Computed values

Crystal	Case	Theory	Remark	Result
MgSiO₃ (amorphous)	reaction Si-O + HF → Si-F + H-O of one molecule with one Si-O bond, single site picked for low TS energy, d(Si–O) = 1.59 Å, attacked Si coordination 4 O, leaving O coordination 1 Si + 2 Mg, angles to the bond at that O = 90°, 135°	r²SCAN+rVV10	barely checked against measurements; a learned potential made the glass; other bonds change too; probably about 0.2 eV too low, to judge by coupled cluster on molecules; the search is unsure in glasses with a metal; the highest of 2 saddles; the attacked bond doesn't fully break; counted from a lower form of the glass	reaction barrier measured from the free molecule and the empty glass -0.32 eV
clean Si(001)-2×1, with one Sn atom in the nearest like top site that isn't bonded to the site	reaction AsH3(g) → AsH2* + H* (dissociative adsorption) at the two atoms of one dimer (bare Si and bare Si), 2.36 nm² cell	r²SCAN+rVV10	this method missed its lab check on barriers	relative energy of the transition state (zero = separated reactants) -0.38 eV; reverse barrier 2.09 eV